Simulation summary

compound & space group & system & method & magnetic moment [μB/atom] \\
\hline
CrSiTe$_3$ & R-3 & 2D form, N = 3 layers & HSE & 0.60 \\